r²SCAN+rVV10 run on wurtzite Al0.67Sc0.33N(0001) thin-film capacitor with its top and bottom Pt(111) electrodes shorted together, 10 cation planes thick, ordered alloy with zigzag chains of the rarer cation, fcc Pt strained to fit the film, abrupt single-domain model, at the interface that the polarization points away from (remark: not checked against measurements) finished: areal density of contacts between aluminum in the film and platinum in the electrode = 21.7 per nm², closest Al(film)···Pt(electrode) contact = 3.02 Å, interatomic distance averaged over Al(film)···Pt(electrode) contacts = 3.05 Å